vdW-DF-cx gives a sheet of ZrAsBr (P3m1) (3 layers) (remark: doubtful) an E_vac − E_VBM of 6.1 eV.
DFT-LDA gives the (100) facet of ordered In0.2Ga0.8As (I-4) (4.6 Å film) an E_vac − E_VBM of 4.8 eV.